Simulation summary

compound  method  remark  E$_f$ [eV per atom]  experiment
tetragonal InTe  LDA  doubtful: it includes the strain energy of another functional's geometry  -0.21  formation enthalpy -17.2 kcal/mol (298 K)